First-principles data

| Compound | Space group | Method | Result |
|---|---|---|---|
| C10H12IN5O3 | P21 | r2SCAN+rVV10 shifted to the HSE06 gap | RI at 589 nm (along b) 1.61; refractive index (589 nm, nearly ⊥ ab plane) 1.91; refractive index for 589 nm light polarised at an angle of 8° to the a-axis 1.99 |
| RbMnSb | P4/nmm | r2SCAN+rVV10 shifted to the HSE06 gap | index of refraction at 589 nm for light polarized perpendicular to the c-axis 3.73; refractive index n_c at 589 nm 3.14 |
| Na2InVF8 | Cmmm | r2SCAN+U shifted to the HSE06 gap | RI at 589 nm (along a) 1.48; RI at 589 nm (along b) 1.41; refractive index n_c at 589 nm 1.46 |
| Li₂NpO₄ | Imma | r2SCAN shifted to the HSE06 gap | RI at 589 nm (along a) 1.81; RI at 589 nm (along b) 2.13; refractive index n_c at 589 nm 2.08 |
| Y₃Ti₄O₁₂ | Pnma | r2SCAN+U shifted to the HSE06 gap | RI at 589 nm (along a) 1.87; RI at 589 nm (along b) 2.28; refractive index n_c at 589 nm 2.37 |
| Cs3Ce3ThSe8 | R-3m | r2SCAN+rVV10 shifted to the HSE06 gap | index of refraction at 589 nm for light polarized perpendicular to the c-axis 2.15; refractive index n_c at 589 nm 2.03 |
| NaTl2US4 | P2/m | r2SCAN+rVV10 shifted to the HSE06 gap | refractive index for 589 nm light polarised at an angle of 32° to the a-axis 2.71; RI at 589 nm (along b) 2.91; refractive index n for 589 nm light polarised at 15° to the c axis 3.24 |
| CeRh₂O₅ | Pnma | r2SCAN shifted to the HSE06 gap | RI at 589 nm (along a) 4.12; RI at 589 nm (along b) 4.44; refractive index n_c at 589 nm 3.93 |
| CaTc₂O₈ | P3̄m1 | r2SCAN+rVV10 shifted to the HSE06 gap | index of refraction at 589 nm for light polarized perpendicular to the c-axis 2.10; refractive index n_c at 589 nm 2.11 |
| Rb2Sm2ZrSe6 | C2/m | r2SCAN+rVV10 shifted to the HSE06 gap | index of refraction at 589 nm for light polarized perpendicular to the ab-plane 2.40; RI at 589 nm (along a) 2.74; RI at 589 nm (along b) 2.75 |
| Tl₄Pm₃HoS₈ | R3̄m | r2SCAN+rVV10 shifted to the HSE06 gap | index of refraction at 589 nm for light polarized perpendicular to the c-axis 2.75; refractive index n_c at 589 nm 2.82 |
| Zn₃Al₂Se₆ | R3 | r2SCAN shifted to the HSE06 gap | index of refraction at 589 nm for light polarized perpendicular to the c-axis 2.51; refractive index n_c at 589 nm 2.55 |
| C₂H₈MnN₁₀ | P2₁ | r2SCAN+rVV10 shifted to the HSE06 gap | refractive index (589 nm, nearly ⊥ ab plane) 1.61; refractive index for 589 nm light polarised at an angle of 10° to the a-axis 1.94; RI at 589 nm (along b) 2.08 |
| C16H20N2O6 | P-1 | r2SCAN+rVV10 shifted to the HSE06 gap | index of refraction at 589 nm along a principal axis tilted 19° from b 1.53; refractive index n for 589 nm light polarised at 29° to the c axis 1.78; refractive index for 589 nm light polarised at an angle of 44° to the a-axis 1.98 |
| Na₂YMoO₄(PO₄) | Ibca | r2SCAN shifted to the HSE06 gap | RI at 589 nm (along a) 1.74; RI at 589 nm (along b) 1.79; refractive index n_c at 589 nm 1.75 |
| FeIn₂Cl₈ | C2/m | r2SCAN+U+rVV10 shifted to the HSE06 gap | RI at 589 nm (along b) 1.76; refractive index for 589 nm light polarised at an angle of 35° to the a-axis 1.81; refractive index n for 589 nm light polarised at 37° to the c axis 1.86 |